Calculated properties

Q: What does rVV10 give for a two-dimensional crystal of SnBi<sub>2</sub>Se<sub>2</sub>Te<sub>2</sub> (remark: doubtful)?
A: The electron affinity is 4.68 eV.

Task: estimate the LDA result for a two-dimensional crystal of MoWTe<sub>4</sub> (in-plane strain: -1.5%, biaxial).
Answer: electron affinity 3.83 eV

Task: estimate the r2SCAN result for a sheet of SnPt2S6.
Answer: electron affinity 4.51 eV

Q: What does HSE06 give for a sheet of GeSe?
A: The electron affinity is 3.16 eV.

Task: estimate the HSE06 result for a sheet of InSbSeTe2.
Answer: electron affinity 4.83 eV

Q: What does HSE06 give for a two-dimensional crystal of SnSc<sub>2</sub>Se<sub>4</sub> (remark: doubtful)?
A: The electron affinity is 4.71 eV.

Q: What does HSE06 give for a two-dimensional crystal of Ge<sub>2</sub>SSe (in-plane strain: +0.5%, biaxial)?
A: The electron affinity is 3.06 eV.

Task: estimate the WC result for a two-dimensional crystal of ZrS<sub>2</sub> (uniaxial strain of -0.75% parallel to the shortest primitive vector).
Answer: electron affinity 5.34 eV

Q: What does SCAN give for a sheet of WS2?
A: The electron affinity is 4.06 eV.

Q: What does PBEsol+D3 give for a two-dimensional crystal of GaTe (uniaxial strain of +2% in the sheet plane, transverse to the shortest primitive vector)?
A: The electron affinity is 3.55 eV.

Q: What does PBE give for a two-dimensional crystal of PbGeO<sub>2</sub>?
A: The electron affinity is 2.20 eV.

Task: estimate the HSE06@PBE result for a two-dimensional crystal of In<sub>2</sub>SeS (remark: doubtful).
Answer: electron affinity 4.17 eV

Q: What does PBE give for a two-dimensional crystal of BiSbS<sub>3</sub> (remark: doubtful)?
A: The electron affinity is 5.34 eV.

Q: What does r2SCAN give for a two-dimensional crystal of As<sub>2</sub>Se<sub>3</sub> (uniaxial strain of -1.2% in the sheet plane, transverse to the shortest primitive vector)?
A: The electron affinity is 4.50 eV.

Q: What does PBE+D3(BJ) give for a two-dimensional crystal of Bi<sub>3</sub>SbTe<sub>6</sub> (remark: doubtful)?
A: The electron affinity is 3.56 eV.

Q: What does HSE06 give for a two-dimensional crystal of WMoS<sub>4</sub>?
A: The electron affinity is 3.88 eV.

Q: What does rev-vdW-DF2 give for a two-dimensional crystal of WSe<sub>2</sub>?
A: The electron affinity is 3.60 eV.

Q: What does LDA give for a two-dimensional crystal of Ge<sub>2</sub>NCl (in-plane strain: +2%, biaxial)?
A: The electron affinity is 4.24 eV.

Q: What does PBE give for a two-dimensional crystal of TiZr<sub>2</sub>S<sub>6</sub>?
A: The electron affinity is 5.54 eV.

Q: What does HSE06@PBE give for a sheet of BiSb3Te6?
A: The electron affinity is 4.02 eV.

Task: estimate the HSEsol result for a two-dimensional crystal of SnGeSe<sub>2</sub> (remark: doubtful).
Answer: electron affinity 3.69 eV

Task: estimate the PBEsol result for a two-dimensional crystal of WMoSe<sub>3</sub>Te (uniaxial strain of -1.5% parallel to the shortest primitive vector) (remark: doubtful).
Answer: electron affinity 3.96 eV

Q: What does LDA give for a sheet of WTeSe?
A: The electron affinity is 3.58 eV.

Q: What does LDA give for a two-dimensional crystal of GeSb<sub>2</sub>Te<sub>4</sub> (uniaxial strain of +4% parallel to the shortest primitive vector) (remark: doubtful)?
A: The electron affinity is 4.85 eV.